{"compound": "AgAsF4", "space_group": "Pmn21", "method": "DFT-PBEsol", "unit-cell edge length a [Å]": 3.402, "lattice constant b [Å]": 6.073, "cell length c [Å]": 7.436, "mass per unit volume [g/cm^3]": 5.593, "average nearest-neighbor distance [Å]": 2.072}
{"compound": "ZrPt5Co2", "space_group": "I4/mmm", "system": "spins alternating (001) planes", "method": "DFT-PBEsol", "unit-cell edge length a [Å]": 3.912, "cell length c [Å]": 15.16, "mass per unit volume [g/cm^3]": 16.95, "average nearest-neighbor distance [Å]": 2.636}
{"compound": "AlCuFe", "space_group": "P4/nmm, No. 129", "system": "FM configuration", "method": "DFT-PBEsol", "unit-cell edge length a [Å]": 2.917, "cell length c [Å]": 8.426, "mass per unit volume [g/cm^3]": 6.782, "average nearest-neighbor distance [Å]": 2.473}
{"compound": "VSe", "space_group": "Cmcm, No. 63", "system": "uniaxially strained by +1.5% along [010]", "method": "DFT-PBEsol", "unit-cell edge length a [Å]": 3.786, "lattice constant b [Å]": 6.058, "cell length c [Å]": 5.897, "mass per unit volume [g/cm^3]": 6.379, "average nearest-neighbor distance [Å]": 2.563, "minimum distance from V to its nearest neighbors [Å]": 2.563}